{"formula": "TiNbS4", "case": "sheet", "xc": "GGA-PBE", "WF [eV]": 6.10}
{"formula": "MnPTe3", "case": "two-dimensional structure, +1.5% biaxial strain in its plane", "xc": "GGA-PBEsol", "WF [eV]": 4.41}
{"formula": "ZrSnSSe3", "case": "sheet, +2.4% uniaxial strain along a shortest lattice vector", "xc": "rSCAN", "remark": "doubtful", "WF [eV]": 6.32}
{"formula": "MnFeSSe", "case": "sheet", "xc": "LDA", "remark": "doubtful", "WF [eV]": 4.69}
{"formula": "TaTiS2Te2", "case": "two-dimensional structure", "xc": "GGA-PBEsol", "WF [eV]": 4.69}
{"formula": "WNbSe4", "case": "two-dimensional structure", "xc": "GGA-PBEsol", "WF [eV]": 5.39}
{"formula": "TaHf2Se6", "case": "two-dimensional structure, +3.2% biaxial strain in its plane", "xc": "r2SCAN+rVV10", "WF [eV]": 5.01}
{"formula": "titanium diselenide (TiSe2)", "case": "two-dimensional structure", "xc": "LDA", "WF [eV]": 5.54}